DFT results

## α-cristobalite SiO2(101) with 4.9 Q³ silanols/nm², surface O atom (bonded to H, and to Ge of the adsorbate; accepting an H bond from O, donating an H bond to O; 0.6 Å above the adsorbate-free surface's top heavy atom) beside reacted GeH2 (turned into GeH3O (with OH from the slab, on Si)), surface coverage 0.61 nm⁻²
HSE06 ΔSCF on r²SCAN+rVV10 geometries results
remark: its lab check passed, but had no case like this; other products may be lower
O 1s binding energy (referenced to the vacuum level of the adsorbate-free surface, calibrated to one measured line): 537.56 eV
O 1s relative binding energy (substrate line set to zero): -0.39 eV